{"formula": "Mo((CH3)3CN)2(N(CH3)2)2 adsorbed on Si-terminated tetragonal MoSi2(112)", "xc": "rev-vdW-DF2", "remark": "this method missed its lab check on binding energies", "harmonic free energy of adsorption at 10 Pa (200 °C) [eV]": -1.15, "harmonic free energy of adsorption at 10 Pa (300 °C) [eV]": -0.76, "harmonic free energy of adsorption at 10 Pa (400 °C) [eV]": -0.38}
{"formula": "AlClF2 adsorbate on the Al/Ni-terminated NiAl(110) facet", "xc": "optB88-vdW//rev-vdW-DF2", "remark": "the same calculation in rev-vdW-DF2 missed its lab check on binding energies", "harmonic free energy of adsorption at 10 Pa (200 °C) [eV]": -0.64, "harmonic free energy of adsorption at 10 Pa (300 °C) [eV]": -0.38, "harmonic free energy of adsorption at 10 Pa (400 °C) [eV]": -0.12}